Simulation summary

vdW-DF2 run on CuPt-ordered Ga2PAs (space group R3m) finished: computed band gap = 0.00 eV [measured: GaP0.5As0.5 (alloy, F-43m): band gap = 2.05 eV]